## oxygen vacancy near the HfO2/Si(001) interface, 1.1 Å into the amorphous HfO2 from interface 1, the upper (001) face of Si against HfO2, total charge 0, reaction: the O vacancy + H2 → 2 H on its cations
r2SCAN+rVV10 results
remark: one path at one site in one model; the bonds that change differ from those named; not checked against measurements
E_FS − E(site⁰) − E(H2, gas): -0.17 eV

## unbroken Si-O bond near the interface between amorphous SiO2 and β-Ga2O3(-201), 1.7 Å into the amorphous SiO2 from interface 1, total charge 0, reaction: Si-O + H2 → Si-H + H-O
HSE06 results
remark: one path at one site in one model; the bonds that change differ from those named; an end point may not be fully relaxed; not checked against measurements
E_FS − E(site⁰) − E(H2, gas): 0.23 eV